At the r²SCAN+U level, Fe3MoO6 (P-1, no. 2) shows a modulus of rigidity (G) of 79 GPa and a Young's modulus of 210 GPa.

Experimentally, ZrO2 (monoclinic, P21/c) has a shear modulus of 96.5 GPa. Experimentally, ZrO2 (phase not stated) has a Young's modulus of 210 GPa (ceramic, sintered). According to PBEsol, cotunnite-type ZrO2 (Pnma) has a modulus of rigidity (G) of 100 GPa and a Young's modulus of 265 GPa.

At the r²SCAN+U level, AlFeMo2Na2O10 (P3m1, no. 156) shows a modulus of rigidity (G) of 32 GPa and a Young's modulus of 85 GPa.

According to r2SCAN, Ca2Co12P7 (P-6, no. 174) has a modulus of rigidity (G) of 110 GPa and a Young's modulus of 275 GPa.

According to r²SCAN+rVV10, orthorhombic germanium monosulfide (Pnma, no. 62) has a modulus of rigidity (G) of 24 GPa and a Young's modulus of 56 GPa.

According to r²SCAN+U, vanadium(III) oxyfluoride (P2/m, no. 10) has a modulus of rigidity (G) of 72 GPa and a Young's modulus of 189 GPa.

According to r2SCAN, Be2Co3Cu4Pd (P4/mmm, no. 123) has a modulus of rigidity (G) of 77 GPa and a Young's modulus of 202 GPa.

At the r2SCAN level, TaNbC2 (P63/mmc) shows a modulus of rigidity (G) of 221 GPa and a Young's modulus of 541 GPa.

At the r2SCAN level, C3HfNb2 (C2/m, no. 12) (no spin) shows a modulus of rigidity (G) of 211 GPa and a Young's modulus of 510 GPa.

At the r²SCAN+U level, CrMn2O6Os (R3, no. 146) shows a modulus of rigidity (G) of 83 GPa and a Young's modulus of 219 GPa.

According to r²SCAN+rVV10, NaLiS (Pnma) has a modulus of rigidity (G) of 29 GPa and a Young's modulus of 71 GPa.

According to r2SCAN, AsCa3P (Pnma, no. 62) has a modulus of rigidity (G) of 32 GPa and a Young's modulus of 78 GPa.

According to r²SCAN+U, LaCu3AlReTc2O12 (P-1) has a modulus of rigidity (G) of 104 GPa and a Young's modulus of 271 GPa.